Simulation summary

DFT-r2SCAN run on tetragonal HfW2O6 [No. 136] finished: net magnetization = 0.00 μB/atom
r²SCAN+U run on βII-Li2MnSiO4 finished: net magnetization = 0.00 μB/atom
DFT-r2SCAN run on Mg3Au [P63/mmc] finished: mass per unit volume = 5.60 g/cm3, energy above the lowest-energy combination of other phases = 19 meV/atom, atomisation energy per atom = 2.55 eV per atom, DOS(E_F) = 0.27 per eV per atom
DFT-r2SCAN run on tetragonal HgSe [No. 75] finished: mass per unit volume = 5.35 g/cm3, energy above the lowest-energy combination of other phases = 86 meV/atom, atomisation energy per atom = 1.67 eV per atom; vs experimental value: HgSe (F-43m): density = 8.38 g/cm³, cohesive energy = 1.82 eV per atom (298 K)
r²SCAN+U run on Fr2RbMnO4 [P21/m] finished: computed min. direct gap = 2.39 eV
DFT-r2SCAN run on hexagonal GdReC2 [No. 194] finished: mass per unit volume = 12.43 g/cm3, energy above the lowest-energy combination of other phases = 205 meV/atom, atomisation energy per atom = 6.80 eV per atom, DOS(E_F) = 0.12 per eV per atom
r²SCAN+rVV10 run on monoclinic Li4TiS4 [No. 5] finished: formation energy from the elements = -1.47 eV per atom
DFT-PBE run on hexagonal Mn4FeP3 [No. 182], non-spin-polarized finished: formation energy from the elements = -0.41 eV per atom
r²SCAN+rVV10 run on trigonal ordered Bi2Te1.5Se1.5 [No. 164] finished: formation energy from the elements = -0.36 eV per atom
DFT-PBE run on tetragonal Mn2Pd5Ge [No. 123] finished: formation energy from the elements = -0.33 eV per atom
r²SCAN+rVV10 run on Cs2BaSrBi2 [P4/nmm] finished: mass per unit volume = 4.90 g/cm3, energy above the lowest-energy combination of other phases = 26 meV/atom, atomisation energy per atom = 2.70 eV per atom
DFT-PBE run on tetragonal LiCoAlH5 [No. 129] finished: net magnetization = 0.00 μB/atom